- C10Br8 (P21/c): DFT (LDA) (remark: doubtful: it includes the strain energy of another functional's geometry) formation energy 0.12 eV/atom
- Sn3S5Te (P31m): PET-MAD-S 1.6+D3(BJ) (machine-learned potential) formation energy -0.50 eV/atom
- RuZr2N (Immm): rSCAN (remark: doubtful: it includes the strain energy of another functional's geometry) formation energy -0.72 eV/atom
- Fe5PdNi6 (Cmmm): PET-OMat-S (machine-learned potential) formation energy -0.05 eV/atom
- strontium chromium oxide Sr2Cr2O5 (Pmmm): DFT (LDA) (remark: doubtful: it includes the strain energy of another functional's geometry) formation energy -2.71 eV/atom
- cobalt gallium germanide Co4Ga3Ge (P4/mmm): DFT-r2SCAN (remark: doubtful) formation energy -0.15 eV/atom
- calcium ruthenium iron germanide CaRuFeGe2 (I-4m2): DFT-r2SCAN (remark: doubtful) formation energy -0.44 eV/atom
- MnAu5Al intermetallic (P4/mmm): DFT-r2SCAN formation energy -0.25 eV/atom
- KP3O8 (C2/m): DFT-PBEsol formation energy -2.20 eV/atom
- Rh2Cu3 intermetallic (R-3m): DFT-HSE06 formation energy 0.04 eV/atom
- TaMo3Se6Te2 (Cm): rev-vdW-DF2 formation energy -0.57 eV/atom
- ordered VS0.5Se1.5 (Pmm2): rVV10 formation energy -0.73 eV/atom
- lead zirconium titanium oxide Pb2ZrTiO6 (P4/mmm): DFT-PBEsol formation energy -2.43 eV/atom
- potassium silver rhodium chloride K2AgRhCl6 (Fm-3m): SCAN (remark: doubtful: it includes the strain energy of another functional's geometry) formation energy -1.38 eV/atom
- indium antimonide In2Sb5 (R-3m): PET-OMAD-S (machine-learned potential) formation energy 0.11 eV/atom
- SnPb2STe2 (C2/m): DFT-PBEsol formation energy -0.37 eV/atom